DFT results

## gaseous SiCpH2, name: (cyclopentadienyl)dihydridosilicon
ωB97X-D3(BJ) results
zero-point vibrational energy (ZPVE): 2.717 eV

## a-InGaZnO4 at a low density of 5.24 g/cm³, Ga atom (bonded to 4 O; 3.11 Å from the defect) at an O vacancy (charge 0; the missing O was bonded to 2 In and 1 Zn; nearest metals In at 1.8 Å, Zn at 2.1 Å, In at 2.5 Å, Ga at 3.1 Å and Ga at 3.6 Å)
r2SCAN meta-GGA results
remark: such values missed their lab check; a learned potential made the glass
⁷¹Ga C_Q: 15.7 MHz
quadrupolar asymmetry: 0.64